Relaxed structures from a DFT study of Cl on Se's site next to a vacancy of Se in WSe2 (P63/mmc); 2H polytype, at the measured lattice

They can include metastable forms, forms that only their symmetry keeps from distorting, and reference structures, such as a clean host or a free molecule. Many lattices were held, and may come from another functional. Learned potentials proposed many of the starting structures, and made any amorphous part.

A supercell with the defect (1 Cl, 46 Se and 24 W atoms, net moment 1 μB), relaxed in r2SCAN:
71
Lattice="-9.846 5.6846 0 -9.846 -5.6846 0 3.282 0 12.96" pbc="T T T"
Se -8.198 -4.736 1.577
Se -13.12 -1.898 1.583
Se -9.838 -1.898 1.583
Se -6.557 -1.898 1.585
Se -3.275 -1.897 1.587
Se -14.761 0.944 1.581
Se -11.481 0.942 1.583
Se -8.198 0.943 1.584
Se -4.916 0.944 1.586
Se -1.635 0.943 1.585
Se -9.842 3.785 1.58
Se -6.554 3.784 1.577
W -9.836 -3.794 3.248
W -6.556 -3.795 3.248
W -14.762 -0.951 3.248
W -13.119 1.891 3.25
W -9.837 1.892 3.248
W -8.195 4.735 3.238
W -11.478 -0.951 3.251
W -8.196 -0.95 3.252
W -1.631 -0.951 3.252
W -4.914 -0.95 3.253
W -6.556 1.894 3.25
W -3.273 1.892 3.252
Se -8.197 -4.749 4.912
Se -13.123 -1.897 4.917
Se -9.838 -1.9 4.917
Se -6.557 -1.902 4.918
Se -3.274 -1.899 4.918
Se -14.763 0.943 4.916
Se -11.478 0.945 4.917
Se -8.199 0.946 4.918
Se -4.918 0.947 4.918
Se -1.631 0.944 4.916
Se -9.831 3.79 4.912
Se -6.563 3.791 4.914
Se -11.486 -0.942 8.04
Se -8.208 -0.927 8.045
Se -4.928 -0.945 8.039
Se -1.557 -0.937 8.049
Se -13.142 1.893 8.049
Se -9.809 -3.873 8.053
Se -6.646 -3.89 8.082
Se -14.856 -0.959 8.069
Se -3.276 1.891 8.052
Se -9.81 2.022 8.087
Se -6.594 2.003 8.083
W -8.278 -4.911 9.743
W -13.136 -1.895 9.711
W -9.841 -1.906 9.701
W -6.58 -1.904 9.703
W -3.274 -1.887 9.705
W -14.788 0.927 9.72
W -1.628 0.936 9.726
W -11.489 0.965 9.709
W -8.202 0.984 9.718
W -4.929 0.957 9.712
W -9.769 3.943 9.761
W -6.621 3.856 9.794
Se -9.821 -3.797 11.383
Se -6.613 -3.819 11.358
Se -4.931 -0.952 11.364
Se -1.637 -0.956 11.399
Se -14.759 -0.948 11.404
Se -11.477 -0.943 11.363
Se -8.206 -0.938 11.361
Se -13.134 1.899 11.368
Se -9.847 1.947 11.366
Se -6.56 1.905 11.394
Se -3.281 1.895 11.376
Cl -8.189 4.722 11.438

A supercell with the defect (1 Cl, 46 Se and 24 W atoms, net moment 1 μB), relaxed in HSE06:
71
Lattice="-9.846 5.6846 0 -9.846 -5.6846 0 3.282 0 12.96" pbc="T T T"
Se -8.193 -4.735 1.591
Se -13.116 -1.898 1.596
Se -9.834 -1.896 1.596
Se -6.554 -1.896 1.597
Se -3.27 -1.895 1.601
Se -14.756 0.946 1.594
Se -11.476 0.945 1.596
Se -8.194 0.945 1.597
Se -4.912 0.946 1.599
Se -1.631 0.944 1.599
Se -9.839 3.787 1.595
Se -6.551 3.786 1.591
W -9.832 -3.792 3.249
W -6.552 -3.792 3.248
W -14.758 -0.949 3.248
W -13.115 1.893 3.25
W -9.834 1.894 3.249
W -8.192 4.737 3.24
W -11.475 -0.948 3.25
W -8.193 -0.948 3.252
W -4.911 -0.948 3.252
W -1.627 -0.948 3.254
W -6.553 1.896 3.25
W -3.269 1.893 3.252
Se -8.193 -4.745 4.9
Se -13.119 -1.896 4.903
Se -9.835 -1.897 4.903
Se -6.553 -1.899 4.905
Se -3.271 -1.898 4.905
Se -14.759 0.945 4.902
Se -11.474 0.947 4.904
Se -8.194 0.949 4.905
Se -4.914 0.948 4.905
Se -1.627 0.947 4.905
Se -9.828 3.792 4.901
Se -6.557 3.793 4.901
Se -9.803 -3.88 8.074
Se -6.631 -3.887 8.084
Se -14.846 -0.947 8.072
Se -11.488 -0.946 8.057
Se -8.212 -0.927 8.056
Se -4.934 -0.945 8.054
Se -1.572 -0.942 8.063
Se -13.143 1.893 8.064
Se -3.277 1.889 8.065
Se -9.825 2.011 8.1
Se -6.597 2.012 8.101
W -8.236 -4.921 9.735
W -13.143 -1.895 9.711
W -9.84 -1.909 9.702
W -6.586 -1.908 9.701
W -3.28 -1.888 9.708
W -14.787 0.93 9.724
W -1.632 0.929 9.727
W -11.494 0.961 9.714
W -8.212 0.982 9.716
W -4.933 0.958 9.711
W -9.807 3.914 9.776
W -6.613 3.892 9.785
Se -6.615 -3.821 11.349
Se -4.941 -0.951 11.35
Se -8.209 -0.938 11.349
Se -9.812 -3.81 11.359
Se -11.48 -0.951 11.351
Se -1.656 -0.953 11.396
Se -14.761 -0.948 11.396
Se -13.136 1.9 11.362
Se -9.854 1.93 11.364
Se -6.568 1.918 11.37
Se -3.286 1.894 11.361
Cl -8.209 4.711 11.402

A supercell with the defect (1 Cl, 46 Se and 24 W atoms, net moment 1 μB), relaxed in PBEsol:
71
Lattice="-9.846 5.6846 0 -9.846 -5.6846 0 3.282 0 12.96" pbc="T T T"
Se -8.195 -4.734 1.572
Se -13.117 -1.898 1.58
Se -9.835 -1.894 1.579
Se -6.555 -1.895 1.581
Se -3.272 -1.896 1.585
Se -14.756 0.947 1.577
Se -11.479 0.944 1.58
Se -8.194 0.944 1.579
Se -4.911 0.946 1.583
Se -1.633 0.945 1.584
Se -9.839 3.788 1.576
Se -6.55 3.785 1.573
W -9.832 -3.791 3.247
W -6.553 -3.792 3.247
W -14.758 -0.949 3.247
W -9.834 1.895 3.247
W -6.552 1.895 3.249
W -8.192 4.737 3.237
W -11.475 -0.949 3.251
W -8.193 -0.947 3.252
W -4.911 -0.948 3.253
W -1.628 -0.949 3.253
W -13.116 1.893 3.251
W -3.27 1.894 3.253
Se -8.194 -4.745 4.913
Se -13.12 -1.894 4.921
Se -9.835 -1.897 4.921
Se -6.555 -1.9 4.92
Se -3.271 -1.898 4.923
Se -14.761 0.945 4.919
Se -11.475 0.947 4.92
Se -8.195 0.95 4.921
Se -4.915 0.949 4.922
Se -1.627 0.946 4.92
Se -9.828 3.791 4.914
Se -6.558 3.792 4.914
Se -9.82 -3.867 8.047
Se -11.489 -0.943 8.037
Se -8.21 -0.927 8.047
Se -4.931 -0.948 8.037
Se -1.566 -0.938 8.045
Se -13.146 1.889 8.05
Se -3.279 1.888 8.05
Se -6.647 -3.888 8.083
Se -14.856 -0.964 8.068
Se -9.815 2.014 8.087
Se -6.593 1.994 8.078
W -8.291 -4.9 9.743
W -13.138 -1.897 9.712
W -9.848 -1.908 9.703
W -6.58 -1.907 9.706
W -3.278 -1.887 9.707
W -14.791 0.92 9.722
W -1.631 0.934 9.727
W -11.491 0.96 9.712
W -8.201 0.985 9.721
W -4.932 0.952 9.714
W -6.619 3.841 9.794
W -9.775 3.938 9.757
Se -9.829 -3.794 11.391
Se -6.619 -3.822 11.361
Se -14.761 -0.955 11.409
Se -4.933 -0.955 11.371
Se -1.64 -0.958 11.402
Se -11.481 -0.945 11.37
Se -8.209 -0.939 11.366
Se -13.139 1.897 11.372
Se -9.852 1.949 11.369
Se -6.558 1.902 11.404
Se -3.283 1.893 11.381
Cl -8.189 4.72 11.394

A supercell with the defect (1 Cl, 46 Se and 24 W atoms, net moment 1 μB), relaxed in RPBE:
71
Lattice="-9.846 5.6846 0 -9.846 -5.6846 0 3.282 0 12.96" pbc="T T T"
Se -8.198 -4.731 1.555
Se -13.12 -1.893 1.561
Se -9.838 -1.892 1.56
Se -6.557 -1.893 1.562
Se -3.274 -1.892 1.566
Se -14.759 0.95 1.56
Se -11.48 0.949 1.562
Se -8.197 0.949 1.561
Se -4.914 0.949 1.564
Se -1.635 0.949 1.565
Se -9.84 3.791 1.559
Se -6.554 3.79 1.556
W -6.556 -3.79 3.25
W -8.194 4.742 3.241
W -9.834 -3.788 3.25
W -14.76 -0.945 3.251
W -11.477 -0.945 3.253
W -8.195 -0.944 3.252
W -4.913 -0.945 3.254
W -1.628 -0.945 3.256
W -13.117 1.897 3.253
W -9.835 1.899 3.251
W -6.555 1.9 3.252
W -3.272 1.898 3.254
Se -8.197 -4.743 4.94
Se -13.122 -1.891 4.943
Se -9.837 -1.893 4.941
Se -6.557 -1.897 4.942
Se -3.273 -1.893 4.944
Se -14.762 0.949 4.942
Se -11.475 0.952 4.942
Se -8.197 0.952 4.943
Se -4.917 0.952 4.943
Se -1.629 0.951 4.942
Se -9.828 3.797 4.941
Se -6.561 3.797 4.94
Se -9.811 -3.877 8.024
Se -14.862 -0.968 8.045
Se -4.93 -0.953 8.011
Se -11.488 -0.948 8.012
Se -8.207 -0.931 8.022
Se -1.557 -0.943 8.023
Se -13.145 1.885 8.024
Se -3.279 1.886 8.025
Se -6.647 -3.896 8.06
Se -9.81 2.015 8.062
Se -6.596 1.997 8.054
W -8.286 -4.911 9.743
W -13.137 -1.901 9.708
W -9.846 -1.912 9.698
W -6.578 -1.91 9.701
W -3.276 -1.892 9.701
W -14.789 0.917 9.719
W -4.931 0.948 9.708
W -1.63 0.932 9.722
W -11.49 0.956 9.705
W -8.2 0.98 9.718
W -6.625 3.841 9.793
W -9.765 3.937 9.755
Se -9.826 -3.797 11.407
Se -6.615 -3.824 11.378
Se -14.758 -0.958 11.425
Se -4.93 -0.96 11.386
Se -1.638 -0.962 11.416
Se -11.479 -0.948 11.385
Se -8.207 -0.943 11.382
Se -13.135 1.893 11.388
Se -9.851 1.942 11.384
Se -6.556 1.896 11.419
Se -3.283 1.889 11.398
Cl -8.188 4.717 11.447
